Calculated properties

formula & case & theory & remark & defect passivation energy, N$_2$ molecule reference, mid-gap Fermi level of amorphous InGaZnO$_4$ (negative = energy released) [eV] & ΔE$_{pass}$ for NH$_3$ → passivated defect + 3/2 H$_2$, E$_F$ at midgap of a-InGaZnO$_4$ (negative = exothermic) [eV] \\
\hline
V_O–N complex near the a-Al$_2$O$_3$/a-InGaZnO$_4$ interface & 1.6 Å from interface 2 on the amorphous InGaZnO$_4$ side & HSE06 & one site in one model; includes a wider rearrangement of the stack; a lower structure may be missing; an unsure charge correction; not checked against measurements & -0.18 & 0.93 \\